Computed values

In$_{3}$GaAs$_{3}$Sb [No. 25]; DFT-PBE (remark: doubtful: it includes the strain energy of another functional's geometry); E$_{form}$ -0.18 eV per atom